DFT results

Crystal, Space group, Functional, Remark, Largest atomic moment [μB], Magnetisation [T], Size of the spin polarisation at Fermi level [%], Lead of parallel spins over the best other order [meV per magnetic atom]
CeNi4Cd, F-43m, DFT-r2SCAN, the magnetic order is undecided, 0.06, 0.01, 8, 0.0
EuAuGe, P63/mmc, DFT-r2SCAN, -, 6.76, 0.00, 0.0, -3